We ran HSE06 on O-site N in amorphous Ga-Zn mixed oxide ([Ga]:[Zn] = 1:1) (O site, d(Ga–O) = 1.88, 1.88, 1.97 Å in the defect-free cell) (remark: a learned potential made the glass; not checked against measurements, and a related check on crystals missed; one site in one model) and found that its V_O filling energy per ½N₂ (charge 0 vacant, -1 occupied, εF at the CBM, negative if energy is released) is -1.29 eV and its V_O filling energy per ½N₂ (charge +2 vacant, -1 occupied, εF at the CBM, negative if energy is released) is -2.30 eV.
When 1.5×10²¹ cm⁻³ Al-doped Si₃Ge (P-4m2 host, Si-site dopant fraction 4.17%) (ordered alloy, periodic array of neutral dopants, site beside 2 Si and 2 Ge, at the undoped r2SCAN lattice, site symmetry mm2, no spin-orbit coupling) is calculated with HSE06 on r2SCAN geometries (remark: this method missed its lab check; another form is close in energy, and other methods may prefer it), the theoretical change in Eg with doping (host-like valence edge to host-like conduction edge) is -0.120 eV.
When the reaction OH* + iPrOH → OiPr* + H2O (iPrOH = isopropanol) on methylated amorphous SiO₂ with 2.8 Si-CH₃/nm² and 1.4 OH/nm² (model of SiOCH) (A = 1.45 nm², P = 10 Pa) is calculated with transition-state theory on rev-vdW-DF2//r2SCAN+rVV10 (remark: this method missed its lab check on sticking probabilities; one patch of a glass that a learned potential made; the slab may have a lower form), the log10 of the net rate per site in s⁻¹ at 150 °C, ignoring competing reactions is -7.8, the log10 of the net rate per site in s⁻¹ at 250 °C, ignoring competing reactions is -6.5, the log10 of the net rate per site in s⁻¹ at 350 °C, ignoring competing reactions is -5.7 and the log10 of the net rate per site in s⁻¹ at 450 °C, ignoring competing reactions is -5.0.
When the gas-phase reaction Mo(NH2)5 → Mo(NH2)4 + NH2 is calculated with ωB97M(2)//PBE0-D3(BJ) (remark: not checked against measurements), the bond dissociation enthalpy (BDE) at 298 K is 258.3 kJ/mol.
When gaseous TiH2Cl⁻ (triplet, anion of: chlorodihydridotitanium) is calculated with ωB97X-D3(BJ), the harmonic vibrational frequency of mode 1 of 6 (ascending order) is 280 cm⁻¹, the harmonic vibrational frequency of mode 2 of 6 (ascending order) is 305 cm⁻¹, the harmonic vibrational frequency of mode 3 of 6 (ascending order) is 320 cm⁻¹, the harmonic vibrational frequency of mode 4 of 6 (ascending order) is 528 cm⁻¹, the harmonic vibrational frequency of mode 5 of 6 (ascending order) is 1340 cm⁻¹ and the harmonic vibrational frequency of mode 6 of 6 (ascending order) is 1353 cm⁻¹.
We ran detailed balance with unit sticking on rev-vdW-DF2 on SiCl₃CH₃ adsorbed on Ni-terminated δ-Ni₂Si(100) (axes b < a < c) (remark: this method missed its lab check on binding energies) and found that its desorption rate constant at 200 °C, log10(k/s⁻¹) is 6.1, its desorption rate constant at 300 °C, log10(k/s⁻¹) is 7.9 and its desorption rate constant at 400 °C, log10(k/s⁻¹) is 9.1.
When the removal of one surface atom as Cu(g) on initially unpassivated copper (111) surface with fluorine adsorbed to an areal density of 18.2 atoms/nm² (0.66 nm² surface cell) is calculated with r2SCAN+rVV10 (remark: not checked against measurements; a rebuilt layer, which a real surface needn't reach; an upper bound), the lowest removal energy found among the sites, with any ligands supplied by the surface is 4.08 eV.
We ran PBE0-D3(BJ)//ωB97X-D3(BJ) on the gas-phase addition reaction Rh[MeC(NMe)2](CO) + NH₃ → RhH[MeC(NMe)2](NH₂)(CO) (Me-amd: N,N'-dimethylacetamidinate) (remark: the same calculation in ωB97M-V missed its lab check on transition metals' reaction enthalpies; a species has a lower, rearranged form) and found that its ΔH of reaction at 298 K is -32.9 kJ/mol.
When the band of the antisymmetric C-H stretch of CH2 bonded to C and N (the lower in wavenumber of 2 such; one mode per cell) at the reacting site after the step O-H* + Hf(NEtMe)4 → O-Hf(NEtMe)3* + HNEtMe on Si(100)-(2×1), with one OH and one H on each dimer, and every OH on the same side of the row (1.2 nm² cell) is calculated with rev-vdW-DF2 (remark: the product may have lower forms), the band position (harmonic approximation) is 2845 cm⁻¹.
When an In atom (neighbours O at 2.05, 2.05, 2.11, 2.17 and 2.38 Å; nearest metal In at 3.16 Å; 3.01 Å from the defect) at an O vacancy (charge +1; the missing O was bonded to 3 In; nearest metals In at 2.2 Å, In at 2.3 Å, In at 3.0 Å, Zn at 3.2 Å and In at 3.7 Å) in amorphous InGaZnO₄ with a low mass density of 4.75 g cm⁻³ is calculated with LAK on r2SCAN geometries (remark: not checked against measurements; a learned potential made the glass; the isotropic part lacks core polarization; this form is never the stable one in HSE06), the ¹¹⁵In Fermi contact hyperfine coupling is 201 MHz, the weakest principal hyperfine coupling to the indium-115 nucleus is 201 MHz, the principal value of A(¹¹⁵In) with the second-largest magnitude is 201 MHz and the principal value of A(¹¹⁵In) with the largest magnitude is 203 MHz.
We ran HSE06 + transition-state theory with a kT/h prefactor on a trivalent silicon defect (neighbors: 2 Ge + 1 O) near the interface of Si-lattice-matched strained Si₀.₇₅Ge₀.₂₅(001) with a HfO₂-on-SiO₂ dielectric (0.4 Å into the Si0.75Ge0.25 from interface 4, the lower (001) face of Si0.75Ge0.25 against SiO2, total charge 0, reaction: Si-F + H2O → Si-OH + HF) (remark: one path at one site in one model; not checked against measurements) and found that its log10 of the reverse-reaction rate per second with zero-point vibrational energy correction, 125 °C is 8.8 and its log10 of the reverse-reaction rate per second with zero-point vibrational energy correction, 400 °C is 10.7.
When the gas-phase dissociation ZnMe(NHMe) → Zn(NHMe) + CH3 is calculated with ωB97M-V//ωB97X-D3(BJ) (remark: not checked against measurements), the energy required to break the bond at T = 0 K is 3.28 eV.